Calculated properties

According to GGA-PBE, trigonal PbMgSSe (space group P3m1, #156) has an electron band mass of 0.75 m_e.